Q: What does r²SCAN + a Boltzmann size-effect model give for LuPd2Si2 (No. 139) (monocrystalline with (101) top facet, current flow along [010], zero surface specularity) (remark: not checked against measurements; its bulk resistivity comes from a calculation that missed its lab check)?
A: The square-wire resistivity at 295 K and 5 nm linewidth is 57.6 μΩ·cm, the square-wire resistivity at 295 K and 10 nm linewidth is 39.5 μΩ·cm and the square-wire resistivity at 295 K and 20 nm linewidth is 30.5 μΩ·cm.